Simulation summary

Task: estimate the MACE-MPA-0 (machine-learned potential) result for Sr2CuZnN (P4/mmm).
Answer: K0 42 GPa

Task: estimate the HSE12s result for CaZnP (C2/m).
Answer: K0 60 GPa

Task: estimate the DFT-PBEsol result for Ni4GaGe3 (Im-3m).
Answer: K0 157 GPa

Task: estimate the DFT-PBEsol result for RbCsAg3AuSb2 (Cm).
Answer: K0 26 GPa

Q: What does MACE-MPA-0 (machine-learned potential) give for PdCu2Ga (P4/mmm)?
A: The K0 is 139 GPa.

Q: What does DFT-PBEsol give for Ga6AlP3Sb4 (R3m)?
A: The K0 is 61 GPa.

Task: estimate the DFT (LDA) result for Sc2SnSe (R-3m).
Answer: K0 83 GPa

Q: What does MACE-MPA-0 (machine-learned potential) give for Ta2W3Mo4 (P-3m1)?
A: The K0 is 335 GPa.

Task: estimate the MACE-MPA-0 (machine-learned potential) result for Y2RuNi (P4/mmm).
Answer: K0 91 GPa

Q: What does DFT-PBEsol give for Ti3WIn2 (P4/mmm)?
A: The K0 is 130 GPa.

Task: estimate the SevenNet-0 (machine-learned potential) result for CoFeO3 (R3c).
Answer: K0 103 GPa

Q: What does DFT-PBEsol give for Ba2SrNP (P4/mmm)?
A: The K0 is 46 GPa.

Task: estimate the DFT (LDA) result for Na2LiGaI4 (I4/mmm).
Answer: K0 23 GPa

Task: estimate the hybrid DFT (HSE06) result for Ti3SiC (Pm-3m).
Answer: K0 182 GPa

Task: estimate the DFT-PBEsol result for CsRbAg2S2 (P4mm).
Answer: K0 25 GPa

Task: estimate the DFT-PBEsol result for MgCd2Hg2Se5 (I-4m2).
Answer: K0 51 GPa

Q: What does DFT-PBEsol give for NbVP (P-62m)?
A: The K0 is 234 GPa.

Task: estimate the DFT-PBEsol result for CsRbLi2S2 (P4mm).
Answer: K0 23 GPa

Task: estimate the DFT-PBEsol result for YRhPtPd (Pmmm).
Answer: K0 174 GPa

Q: What does SevenNet-l3i5 (machine-learned potential) give for Mg3Sc2Au2Zn (P-4m2)?
A: The K0 is 75 GPa.

Task: estimate the MACE-MPA-0 (machine-learned potential) result for Co3NiCu2Sn2 (Fmmm).
Answer: K0 150 GPa

Task: estimate the HSE06+D3(BJ) result for Si3GeS4Se4 (Imm2).
Answer: K0 22 GPa

Q: What does PET-OMat-S (machine-learned potential) give for CdBe3Te4 (Pmm2)?
A: The K0 is 49 GPa.

Task: estimate the DFT-PBEsol result for Sc4Au4Cu3Ag (I4mm).
Answer: K0 126 GPa

Q: What does DFT-PBEsol give for Ta2VPt (P4/mmm)?
A: The K0 is 235 GPa.

Task: estimate the SevenNet-l3i5 (machine-learned potential) result for HfTiB4 (Pmmm).
Answer: K0 254 GPa

Task: estimate the DFT-PBEsol result for NaBC (P-6m2).
Answer: K0 140 GPa

Task: estimate the PET-MAD-S 1.6 (machine-learned potential) result for MgAgBr3 (R-3).
Answer: K0 16 GPa

Task: estimate the DFT-PBEsol result for MgTiAuPt (F-43m).
Answer: K0 151 GPa

Task: estimate the DFT-PBEsol result for LaZnGa2Al4 (P4/mmm).
Answer: K0 77 GPa

Task: estimate the DFT-PBEsol result for Au3Sn (Pmmn).
Answer: K0 125 GPa

Q: What does rigid-ion Morse (force field) give for ZnSnO3 (C2/m)?
A: The K0 is 150 GPa.